AuInGeSe₄ (I-4, No. 82), constrained to the AgInGeSe₄ lattice
functional: HSE06 hybrid DFT
mean nearest-neighbour (NN) spacing: 2.455 Å
average distance from the Au site to its 4 nearest neighbors: 2.647 Å

AlN (Fmm2, No. 42)
functional: HSE06 hybrid DFT
computed band gap E_g: 2.41 eV
experiment: AlN (adamantine, P63mc): band gap = 6.2 eV (300 K)

Ca4As2HBr (R-3m), R-3m order with 20% unlike pairs
functional: DFT (PBEsol)
cell volume per atom: 25.1 Å³/atom

SbInO₃ (Pnma, No. 62)
functional: GAM
E_f: -1.23 eV atom⁻¹

LuRu (Pm-3m, No. 221)
functional: PET-OMat-S (machine-learned potential)
polycrystalline P-wave velocity: 3.833 km/s
polycrystalline transverse sound velocity: 1.890 km/s
θ_D from elastic constants: 239.1 K

FeCu₂ (Fmmm, No. 69), under biaxial strain of -0.75% in the (001) plane
functional: GAM
remark: not the ground state
D(E) averaged from about 0.4 eV below to about 0.4 eV above E_F: 1.194 states/eV per atom
maximum local spin moment: 2.692 Bohr magnetons

SnIn₂GeP₄ (Fmm2, No. 42), under biaxial strain of +3% in the (001) plane
functional: DFT-LDA
D(E) averaged from about 0.2 eV below to about 0.2 eV above E_F: 0.124 states/eV per atom

C₁₃H₁₂Cl₂N₂OZn (P-1, No. 2)
functional: revPBE0
computed band gap E_g: 3.78 eV

C₂H₄N₂S₂ (P2₁/c, No. 14), external pressure of 2 GPa
functional: rVV10
remark: doubtful
hole conductivity effective mass (directional harmonic mean): 2.267 m_e

Ni5InCu4Bi2 (Cm)
functional: r2SCAN meta-GGA
D(E) averaged from about 0.4 eV below to about 0.4 eV above E_F: 0.557 states/eV per atom

Zn₇HgSe₇Te (P3m1, No. 156)
functional: PET-OMat-S (machine-learned potential)
softest optical mode frequency at q = 0 (negative if unstable): 20.50 1/cm

LuRuZn4 (F-43m)
functional: MS2
computed band gap E_g: 0.00 eV